optB88-vdW//r2SCAN+rVV10 run on TiN(111), with a full layer of O in the places of the next N, and H on one O in three, reaction O-H* + Ru(C6H6)(chd) → O-Ru(C6H6)(chd·H)* (Ru(C6H6)(chd) = (benzene)(1,3-cyclohexadiene)ruthenium), 0.93 nm² cell (remark: r2SCAN+rVV10 missed its lab check on barriers; a lower path may exist; the saddle may be that of another motion) finished: activation barrier (from the adsorbed state) = 1.43 eV, transition-state energy (relative to the separated reactants) = 0.38 eV
HSE06-D3(BJ)//r2SCAN+rVV10 run on β-phase Si3N4 (0001) facet with areal densities [Cl] = 6.0 nm⁻² and [NH] = 6.0 nm⁻², reaction N-H* + HfCp(NMe2)3 → N-Hf(C5H5)(NMe2)2* + HNMe2 (HfCp(NMe2)3 = (cyclopentadienyl)tris(dimethylamido)hafnium), 1.50 nm² cell (remark: r2SCAN+rVV10 missed its lab check on barriers; a higher saddle may lie on the way; an unconfirmed saddle) finished: activation barrier (from the adsorbed state) = 3.39 eV, transition-state energy (relative to the separated reactants) = 2.68 eV
r2SCAN+rVV10 run on Si(100)-(2×1), with one H on each dimer atom, carrying the product of Ru(PhEt)(Et-chd) → Ru(PhEt)* + Et-chd, reaction RuH(PhEt)* + H2 → RuH2(PhEt·H)*, 1.18 nm² cell (remark: not checked against measurements; a lower path may exist; the precursor's own reaction is doubtful) finished: activation barrier (from the adsorbed state) = 1.25 eV, transition-state energy (relative to the separated reactants) = 1.17 eV
rev-vdW-DF2//r2SCAN+rVV10 run on bare ruthenium(0001), reaction C6H5S* + H2O → PhSH + OH* at a full inhibitor layer of benzenethiol (bound by PhSH → C6H5S* + ½ H2; 1.9 per nm²), 1.57 nm² cell (remark: r2SCAN+rVV10 missed its lab check on layers' densities and losses) finished: activation barrier (from the adsorbed state) = 1.04 eV, transition-state energy (relative to the separated reactants) = 0.71 eV, reaction energy (from the separated reactants to the adsorbed products) = 0.70 eV, reaction energy (from the separated reactants to the separated products) = 3.53 eV, reaction energy (from the separated reactants to the separated products, with the surface annealed) = 3.42 eV, desorption energy of the gaseous product = 2.83 eV
ωB97M-V//r2SCAN+rVV10 run on methylated amorphous SiO2 with 2.8 Si-CH3/nm² and 1.4 OH/nm² (model of SiOCH), reaction O-H* + CCTBA → O-Co2(CO)6(C6H10·H)* (CCTBA = dicobalt hexacarbonyl tert-butylacetylene), 1.45 nm² cell (remark: r2SCAN+rVV10 missed its lab check on barriers; a lower path may exist; its electronic state is in doubt; one patch of a glass that a learned potential made; the slab may have a lower form) finished: activation barrier (from the adsorbed state) = 2.51 eV, transition-state energy (relative to the separated reactants) = 1.69 eV
r2SCAN+rVV10 run on amorphous WO3 with 4.1 OH per nm² (a model of tungsten's native oxide), carrying the product of O-H* + Ru(EtCp)(NC4H4) → O-Ru(EtCp)* + pyrrole, reaction Ru(EtCp)* + H2 → RuH* + EtCpH, 1.46 nm² cell (remark: not checked against measurements; a lower path may exist; includes a rearrangement of the surface; one patch of a glass that a learned potential made; the reference surface relaxed to a lower form) finished: activation barrier (from the adsorbed state) = 1.42 eV
optB88-vdW//r2SCAN+rVV10 run on amorphous HfO2 surface with an OH density of 6.7 nm⁻², reaction InCp → In* + C5H5* (InCp = (cyclopentadienyl)indium), 1.19 nm² cell (remark: r2SCAN+rVV10 missed its lab check on barriers; one patch of a glass that a learned potential made) finished: activation barrier (from the adsorbed state) = 0.63 eV, transition-state energy (relative to the separated reactants) = -0.31 eV
r2SCAN+rVV10 run on Si0.5Ge0.5(100)-2×1 surface with one hydrogen atom bonded to each end of every dimer, reaction Si-H* + MoCl5 → Si-Cl* + MoHCl4, 1.22 nm² cell (remark: this method missed its lab check on barriers; one random arrangement of the alloy; the saddle may be that of another motion) finished: activation barrier (from the adsorbed state) = 0.60 eV, transition-state energy (relative to the separated reactants) = -0.24 eV
HSE06-D3(BJ)//r2SCAN+rVV10 run on amorphous MoO3 with 4.1 OH per nm² (a model of molybdenum's native oxide), carrying the product of Ru(chd)(CO)3 → Ru(chd)(CO)2* + CO, reaction Ru(chd)(CO)2* + H2 → RuH(CO)2(chd·H)*, 1.46 nm² cell (remark: not checked against measurements; its electronic state is in doubt; one patch of a glass that a learned potential made; the precursor's own reaction is doubtful) finished: activation barrier (from the adsorbed state) = 0.38 eV, transition-state energy (relative to the separated reactants) = 0.28 eV, reaction energy (from the separated reactants to the adsorbed products) = -0.43 eV
rev-vdW-DF2//r2SCAN+rVV10 run on bare copper(111), reaction Ru(dmpd)2 → C14H21Ru* + H* (by C-H scission; Ru(dmpd)2 = bis(2,4-dimethylpentadienyl)ruthenium), 1.48 nm² cell (remark: r2SCAN+rVV10 missed its lab check on barriers) finished: activation barrier (from the adsorbed state) = 1.27 eV, transition-state energy (relative to the separated reactants) = 0.43 eV
HSE06-D3(BJ)//r2SCAN+rVV10 run on wurtzite CoO(0001) with 5.7 bridging OH per nm² (a model of cobalt's native oxide), carrying the product of MoOF4 → MoOF3* + F*, reaction MoOF3* + H2 → MoHOF2* + HF, 1.40 nm² cell (remark: not checked against measurements; a lower path may exist; a spin crossing wasn't calculated; the precursor's own reaction is doubtful; the products lie above the transition state; the saddle covers only part of the step) finished: activation barrier (from the adsorbed state) = 1.52 eV, transition-state energy (relative to the separated reactants) = 1.40 eV
rev-vdW-DF2//r2SCAN+rVV10 run on bare cubic TaN(100), distorted, reaction C4H10O3P* + H2O → BuPO3H2 + OH* at a full inhibitor layer of butylphosphonic acid (bound by BuPO3H2 → PC4H10O3* + ½ H2; 5.2 per nm²), 1.54 nm² cell (remark: r2SCAN+rVV10 missed its lab check on layers' densities and losses; the ideal slab's distortion is peculiar to this cell; the reference surface relaxed to a lower form) finished: activation barrier (from the adsorbed state) = 0.44 eV, transition-state energy (relative to the separated reactants) = 0.34 eV
r2SCAN+rVV10 run on amorphous RuO2 film on Ru(0001) bearing 3.8 OH/nm² (model of the native oxide on Ru), reaction [C4H12NSi]* + Ru(EtCp)2 → EtCp* + [C4H12NSi]Ru(EtCp)* (Ru(EtCp)2 = bis(ethylcyclopentadienyl)ruthenium) at a full inhibitor layer of bis(dimethylamino)dimethylsilane (bound by SiMe2(NMe2)2 + H* → SiC4H12N* + C2H7N; 1.9 per nm²), less one molecule per cell,, 1.57 nm² cell (remark: not checked against measurements; a structure isn't fully relaxed; from a constrained structure, not a true saddle; its electronic state is in doubt; one patch of a glass that a learned potential made) finished: activation barrier (from the adsorbed state) = 5.09 eV
r2SCAN+rVV10 run on amorphous Al2O3 surface with an OH density of 7.2 nm⁻², reaction [C2H3O2]* + MoO2(acac)2 → acac* + [C2H3O2]MoO2(acac)* (MoO2(acac)2 = bis(acetylacetonato)dioxomolybdenum) at a full inhibitor layer of acetic acid (bound by AcOH + OH* → C2H3O2* + H2O; 5.4 per nm²), 1.11 nm² cell (remark: not checked against measurements; a higher saddle may lie on the way; crowded by its periodic images; from a constrained structure, not a true saddle; one patch of a glass that a learned potential made; the reference layer relaxed to a lower form; the slab has a lower form) finished: activation barrier (from the adsorbed state) = 2.74 eV
rev-vdW-DF2//r2SCAN+rVV10 run on amorphous Ta2O5 surface with an OH density of 4.7 nm⁻², reaction O-H* + Mo(MeCp)(CO)2(NO) → O-Mo(CO)2(NO)* + MeCpH (Mo(MeCp)(CO)2(NO) = dicarbonyl(methylcyclopentadienyl)(nitrosyl)molybdenum), 1.27 nm² cell (remark: r2SCAN+rVV10 missed its lab check on barriers; one patch of a glass that a learned potential made; the slab has a lower form) finished: activation barrier (from the adsorbed state) = 1.23 eV, transition-state energy (relative to the separated reactants) = 0.13 eV